Computed values

Calculations on a phosphorus substitutional on carbon neighboring a vanadium substitutional on silicon in 4H-carborundum (4H host, defect charge +2, C site (C–Si 4 × 1.89 Å) and Si site (Si–C 4 × 1.88–1.89 Å)) with r2SCAN (remark: such values missed their lab check) yield an initial-state shift in Si 2p core-electron binding energy (ΔCEBE) from its perfect-crystal value, for a single atom 5.5 Å from the defect center of 0.96 eV.